First-principles data

InGaZnO4 (amorphous, surface OH: 6.9 nm⁻²), band of the antisymmetric C-H stretch of CH3 bonded to C (6 modes per cell) at the reacting site before the step O-SiH2(NHtBu)* + H2O → O-SiH2(OH)* + tBuNH2 (earlier: SiH2(NHtBu)2 binds at O-H and loses NHtBu as tBuNH2), 1.2 nm² surface cell; GGA-PBEsol (remark: not checked against measurements; one small patch, and a learned potential made the glass; rough, from few k-points); per-cell infrared absorption intensity summed over x and y in the surface plane: 61 km/mol
α-cristobalite SiO2(101) with 4.9 single silanols per nm², band of the symmetric C-H stretch of CH3 bonded to C (2 modes per cell) at the reacting site after the step O-H* + Hf(MeCp)2Me(OMe) → O-Hf(MeCp)2Me* + MeOH, 1.6 nm² cell; rev-vdW-DF2 (remark: not checked against measurements; the product may have lower forms); out-of-plane IR intensity per cell: 0.1 km/mol